With r2SCAN+DMFT at 600 K with U = 6.6 eV, J = 1 eV and a fixed double counting, we obtain for Fe<sub>5</sub>SiB<sub>2</sub> (I4/mcm) (u: 6.6, j: 1.0, double counting: fixed, kelvin: 600) a percentage of magnetic-ion-derived states at the poorer edge of the DMFT gap E<sub>g</sub>, reported as 0 if E<sub>g</sub> is zero or set by a wide band of 0.00 %.

With r2SCAN+DMFT at 600 K with a fixed double counting, we obtain for HfMn<sub>6</sub>Ge<sub>6</sub> (P6/mmm) (double counting: fixed, kelvin: 600) a percentage of magnetic-ion-derived states at the poorer edge of the DMFT gap E<sub>g</sub>, reported as 0 if E<sub>g</sub> is zero or set by a wide band of 0.00 %.

Calculations on B2 TiCo (double counting: fixed, kelvin: 600) with r2SCAN+DMFT at 600 K with a fixed double counting yield a percentage of magnetic-ion-derived states at the poorer edge of the DMFT gap E<sub>g</sub>, reported as 0 if E<sub>g</sub> is zero or set by a wide band of 0.00 %.

Calculations on Y<sub>6</sub>MnBi<sub>2</sub> (P-62m) (j: 1.0, double counting: fixed, kelvin: 600) with r2SCAN+DMFT at 600 K with J = 1 eV and a fixed double counting yield a percentage of magnetic-ion-derived states at the poorer edge of the DMFT gap E<sub>g</sub>, reported as 0 if E<sub>g</sub> is zero or set by a wide band of 0.00 %.

Calculations on Ruddlesden–Popper Sr<sub>4</sub>V<sub>3</sub>O<sub>10</sub> (u: 5.8, double counting: fixed, kelvin: 600) with r2SCAN+DMFT at 600 K with U = 5.8 eV and a fixed double counting yield a percentage of magnetic-ion-derived states at the poorer edge of the DMFT gap E<sub>g</sub>, reported as 0 if E<sub>g</sub> is zero or set by a wide band of 0.00 %.

Calculations on Ni<sub>2</sub>SiO<sub>4</sub> (Fd-3m) (double counting: following, kelvin: 600) with r2SCAN+DMFT at 600 K yield a percentage of magnetic-ion-derived states at the poorer edge of the DMFT gap E<sub>g</sub>, reported as 0 if E<sub>g</sub> is zero or set by a wide band of 55 %.

With r2SCAN+DMFT at 600 K with a fixed double counting, we obtain for Ni2Pt3 (P-1) (double counting: fixed, kelvin: 600) a percentage of magnetic-ion-derived states at the poorer edge of the DMFT gap E<sub>g</sub>, reported as 0 if E<sub>g</sub> is zero or set by a wide band of 0.00 %.

With r2SCAN+DMFT at 600 K with a fixed double counting, we obtain for Fe<sub>6</sub>GaB<sub>2</sub> (Immm) (double counting: fixed, kelvin: 600) a percentage of magnetic-ion-derived states at the poorer edge of the DMFT gap E<sub>g</sub>, reported as 0 if E<sub>g</sub> is zero or set by a wide band of 0.00 %.

Calculations on Ni<sub>4</sub>TiGeO<sub>8</sub> (F-43m) (double counting: following, kelvin: 600) with r2SCAN+DMFT at 600 K yield a percentage of magnetic-ion-derived states at the poorer edge of the DMFT gap E<sub>g</sub>, reported as 0 if E<sub>g</sub> is zero or set by a wide band of 3 %.

With r2SCAN+DMFT at 600 K with a fixed double counting, we obtain for Fe<sub>6</sub>Ga<sub>2</sub>B (P-62m) (double counting: fixed, kelvin: 600) a percentage of magnetic-ion-derived states at the poorer edge of the DMFT gap E<sub>g</sub>, reported as 0 if E<sub>g</sub> is zero or set by a wide band of 0.00 %.

Calculations on Fe<sub>5</sub>B<sub>3</sub> (I4/mcm) (double counting: fixed, kelvin: 600) with r2SCAN+DMFT at 600 K with a fixed double counting yield a percentage of magnetic-ion-derived states at the poorer edge of the DMFT gap E<sub>g</sub>, reported as 0 if E<sub>g</sub> is zero or set by a wide band of 0.00 %.

Calculations on WFe<sub>2</sub> Laves phase (double counting: fixed, kelvin: 600) with r2SCAN+DMFT at 600 K with a fixed double counting yield a percentage of magnetic-ion-derived states at the poorer edge of the DMFT gap E<sub>g</sub>, reported as 0 if E<sub>g</sub> is zero or set by a wide band of 0.00 %.

Calculations on MnCo<sub>5</sub>Al<sub>2</sub> (I4/mmm) (double counting: fixed, kelvin: 600) with r2SCAN+DMFT at 600 K with a fixed double counting yield a percentage of magnetic-ion-derived states at the poorer edge of the DMFT gap E<sub>g</sub>, reported as 0 if E<sub>g</sub> is zero or set by a wide band of 0.00 %.

With r2SCAN+DMFT at 600 K with a fixed double counting, we obtain for Fe<sub>11</sub>Ir<sub>5</sub> (P4/mmm) (double counting: fixed, kelvin: 600) a percentage of magnetic-ion-derived states at the poorer edge of the DMFT gap E<sub>g</sub>, reported as 0 if E<sub>g</sub> is zero or set by a wide band of 0.00 %.

With r2SCAN+DMFT at 600 K with J = 1 eV and a fixed double counting, we obtain for MnFeAl (P4/nmm) (j: 1.0, double counting: fixed, kelvin: 600) a percentage of magnetic-ion-derived states at the poorer edge of the DMFT gap E<sub>g</sub>, reported as 0 if E<sub>g</sub> is zero or set by a wide band of 0.00 %.

With r2SCAN+DMFT at 600 K with a fixed double counting, we obtain for FePt<sub>3</sub>Be<sub>2</sub> (P4/mmm) (double counting: fixed, kelvin: 600) a percentage of magnetic-ion-derived states at the poorer edge of the DMFT gap E<sub>g</sub>, reported as 0 if E<sub>g</sub> is zero or set by a wide band of 0.00 %.

With r2SCAN+DMFT at 600 K with a fixed double counting, we obtain for MnAl<sub>2</sub> (Immm) (double counting: fixed, kelvin: 600) a percentage of magnetic-ion-derived states at the poorer edge of the DMFT gap E<sub>g</sub>, reported as 0 if E<sub>g</sub> is zero or set by a wide band of 0.00 %.

With r2SCAN+DMFT at 600 K, we obtain for Cr<sub>7</sub>(PO<sub>4</sub>)<sub>6</sub> (P-1) (double counting: following, kelvin: 600) a percentage of magnetic-ion-derived states at the poorer edge of the DMFT gap E<sub>g</sub>, reported as 0 if E<sub>g</sub> is zero or set by a wide band of 78 %.

Calculations on Ni<sub>5</sub>Rh<sub>6</sub> (P-1) (double counting: fixed, kelvin: 600) with r2SCAN+DMFT at 600 K with a fixed double counting yield a percentage of magnetic-ion-derived states at the poorer edge of the DMFT gap E<sub>g</sub>, reported as 0 if E<sub>g</sub> is zero or set by a wide band of 0.00 %.

With r2SCAN+DMFT at 600 K with a fixed double counting, we obtain for W<sub>3</sub>Fe<sub>3</sub>N (Fd-3m) (double counting: fixed, kelvin: 600) a percentage of magnetic-ion-derived states at the poorer edge of the DMFT gap E<sub>g</sub>, reported as 0 if E<sub>g</sub> is zero or set by a wide band of 0.00 %.

With r2SCAN+DMFT at 600 K with J = 1 eV and a fixed double counting, we obtain for FeCoSi (Pnma) (j: 1.0, double counting: fixed, kelvin: 600) a percentage of magnetic-ion-derived states at the poorer edge of the DMFT gap E<sub>g</sub>, reported as 0 if E<sub>g</sub> is zero or set by a wide band of 0.00 %.

With r2SCAN+DMFT at 600 K, we obtain for Ti2VO4 (C2/m) (double counting: following, kelvin: 600) a percentage of magnetic-ion-derived states at the poorer edge of the DMFT gap E<sub>g</sub>, reported as 0 if E<sub>g</sub> is zero or set by a wide band of 0.00 %.

With r2SCAN+DMFT at 600 K with a fixed double counting, we obtain for MnNiAl<sub>2</sub> (P4/mmm) (double counting: fixed, kelvin: 600) a percentage of magnetic-ion-derived states at the poorer edge of the DMFT gap E<sub>g</sub>, reported as 0 if E<sub>g</sub> is zero or set by a wide band of 0.00 %.

With r2SCAN+DMFT at 600 K with a fixed double counting, we obtain for Fe<sub>4</sub>Co (I4/mmm) (double counting: fixed, kelvin: 600) a percentage of magnetic-ion-derived states at the poorer edge of the DMFT gap E<sub>g</sub>, reported as 0 if E<sub>g</sub> is zero or set by a wide band of 0.00 %.

With r2SCAN+DMFT at 600 K with a fixed double counting, we obtain for NbMoO4 (Cmmm) (double counting: fixed, kelvin: 600) a percentage of magnetic-ion-derived states at the poorer edge of the DMFT gap E<sub>g</sub>, reported as 0 if E<sub>g</sub> is zero or set by a wide band of 0.00 %.

Calculations on Co<sub>8</sub>Ni<sub>3</sub> (C2/m) (double counting: fixed, kelvin: 300) with r2SCAN+DMFT at 300 K with a fixed double counting yield a percentage of magnetic-ion-derived states at the poorer edge of the DMFT gap E<sub>g</sub>, reported as 0 if E<sub>g</sub> is zero or set by a wide band of 0.00 %.

Calculations on Ni<sub>2</sub>MnAl (Fm-3m) (double counting: fixed, kelvin: 600) with r2SCAN+DMFT at 600 K with a fixed double counting yield a percentage of magnetic-ion-derived states at the poorer edge of the DMFT gap E<sub>g</sub>, reported as 0 if E<sub>g</sub> is zero or set by a wide band of 0.00 %.

With r2SCAN+DMFT at 600 K with a fixed double counting, we obtain for Zr<sub>2</sub>FeGa<sub>8</sub> (P4/mmm) (double counting: fixed, kelvin: 600) a percentage of magnetic-ion-derived states at the poorer edge of the DMFT gap E<sub>g</sub>, reported as 0 if E<sub>g</sub> is zero or set by a wide band of 0.00 %.

With r2SCAN+DMFT at 600 K with a fixed double counting, we obtain for L12 Ni<sub>3</sub>Al (double counting: fixed, kelvin: 600) a percentage of magnetic-ion-derived states at the poorer edge of the DMFT gap E<sub>g</sub>, reported as 0 if E<sub>g</sub> is zero or set by a wide band of 0.00 %.

With r2SCAN+DMFT at 600 K with a fixed double counting, we obtain for CaCu5-type YCo<sub>5</sub> (double counting: fixed, kelvin: 600) a percentage of magnetic-ion-derived states at the poorer edge of the DMFT gap E<sub>g</sub>, reported as 0 if E<sub>g</sub> is zero or set by a wide band of 0.00 %.

Calculations on TaCoIr (P6<sub>3</sub>/mmc) (double counting: fixed, kelvin: 600) with r2SCAN+DMFT at 600 K with a fixed double counting yield a percentage of magnetic-ion-derived states at the poorer edge of the DMFT gap E<sub>g</sub>, reported as 0 if E<sub>g</sub> is zero or set by a wide band of 0.00 %.

Calculations on Ca<sub>2</sub>V<sub>3</sub>O<sub>8</sub> (C2/m) (u: 8.0, double counting: following, kelvin: 600) with r2SCAN+DMFT at 600 K with U = 8 eV yield a percentage of magnetic-ion-derived states at the poorer edge of the DMFT gap E<sub>g</sub>, reported as 0 if E<sub>g</sub> is zero or set by a wide band of 84 %.